Computed values

We ran HSE06 on NiO₁₅V₉ [P-1] and found that its computed energy gap is 0.00 eV.